Simulation summary

CuPt-ordered GaP0.5As0.5 (space group R3m), +1% (0001) biaxial strain by PBEsol+D3 -> theoretical smallest direct gap 0.883 eV; vs lab value: GaP0.5As0.5 (alloy, F-43m): smallest direct gap 2.04 eV (polycrystal, 1e+17 carriers per cm³, 300 K, electroreflectance)